Simulation summary

r2SCAN gives the (11-20) surface of SrPuO4 (R-3m) (3.9 Å film) (remark: doubtful: it includes the strain energy of another functional's geometry) a specific surface energy of 0.55 J m⁻².
HSE06 gives a (100)-oriented tetragonal Ca2CuFeO3Se surface (P4/nmm, tetragonal) (d_slab = 3.8 Å) a theoretical electronic band gap of 0.00 eV.
rVV10 gives PuTe2 (P4/nmm) a DOS within ~0.4 eV of EF of 1.690 states/eV per atom, a spin polarization near EF of 90.58 % and a maximum site-projected spin moment of 5.014 μ_B.
HSE06 predicts that cubic CoCuAl2 (Fm-3m, cubic) has a DOS within ~0.4 eV of EF of 0.393 states/eV per atom.